Calculated properties

## trigonal Ti2SnS3Se3 (P3m1)
HSE results
remark: doubtful
calculated smallest valence-to-conduction band gap at the same k-point: 0.539 eV

## InSnSb (F-43m)
vdW-DF-cx results
remark: without LO-TO splitting
highest optical phonon frequency at Γ: 103 cm^-1

## orthorhombic Hf3TiTa4Si4 (Amm2), -3% [010] uniaxial strain, lateral dimensions fixed
TPSS results
near-Fermi-level density of states (DOS, window half-width ≈ 0.4 eV): 0.486 states/eV per atom

## trigonal CaLaPd2As2 (P-3m1)
r²SCAN results
a: 4.313 Å
c lattice constant: 8.166 Å
calculated density: 6.838 g/cm³
mean nearest-neighbour (NN) spacing: 2.725 Å
shortest Ca nearest-neighbour distance: 3.174 Å
maximum distance from Ca to its first-shell neighbors: 3.229 Å

## monoclinic CuAgAl2S3Te (Cm)
GGA-PBEsol results
average volume per atom: 21 A^3/atom

## tetragonal Li2CsICl2 (I-42m)
PET-MAD-S 1.6 (machine-learned potential) results
K_0: 19 GPa

## triclinic ScSeO (P-1)
GGA-PBEsol results
lowest zone-centre optic mode frequency (negative when imaginary): 86.54 cm^-1

## C4H4Cl2HgN2O (P21/c), at 6 GPa
HSE06+D3 results
maximum distance from C to its first-shell neighbors: 1.357 Å
dilatation ΔV/V: -20.75 %